The N vacancy adjacent to a P dopant on a Si site in β-silicon nitride (P63/m) (nitrogen site having 3 silicon neighbours, mean distance 1.74 Å, excess of spin-up over spin-down worth 0 μB at charge 0 and 1 μB at charge -1) was studied in DFT (r2SCAN) (remark: one charge is never the lowest (negative U)), where its mass-weighted displacement ΔQ between the charge states (0/-1) equals 1.72 amu^½ Å and its largest displacement of an atom between the charge states (0/-1) equals 0.15 Å.

Within DFT-PBEsol, the band of the bend of NH bonded to Al and Hf (mixed with the Al-N stretch of NH2 bonded to Al; the lower in wavenumber of 2 such; one mode per cell) at the reacting site after the step N-H* + HfCl4 → N-HfCl3* + HCl on AlN(10-10) surface with each top-layer Al capped by one NH2 and each top-layer N by one H (0.9 nm² surface cell) (remark: the product may have lower forms) is found to have a harmonic wavenumber of 806 cm-1.

Within HISS, interstitial hydrogen near the interface between amorphous Al2O3 and monolayer MoS2 (5.7 Å into the amorphous Al2O3 from interface 2, bonded to 1 O at charge +1, bonded to 2 Al at charge -1, Fermi level at the VBM of monolayer MoS2, against H2 molecules) (remark: one site in one model; its depth differs with its charge; not checked against measurements) is found to have a formation energy (charge +1) of -2.42 eV.

the reaction HI* → H* + I* on Mo(110) precovered with 1.8 CH2CHCHCH2 per nm² (1.12 nm² cell) was studied in harmonic transition-state theory on rev-vdW-DF2 (remark: this method missed its lab check on clean surfaces' barriers; the layer has a lower arrangement that the search missed; any barrier to entering the layer is left out; the saddle is mainly another motion than the bond's breaking), where its log10 of the reaction probability per collision from the gas (300 °C, if the layer doesn't block it) equals 0.0.